DFT results

| compound | system | theory | remark | Fermi level above the 4H-SiC VBM at which charge states +2 and +1 have equal formation energy [eV] |
|---|---|---|---|---|
| C dangling bond (backed by three Si) with added NH2 near the interface of SiO2 on the polar faces of 4H-SiC | in the 4H-SiC, 0.9 Å away from interface 2 with SiO<sub>2</sub>, C face (000-1) | TASK | one site in one model; one charge is only metastable; a lower structure may be missing; the same calculation in HSE06 missed its lab check | -0.54 |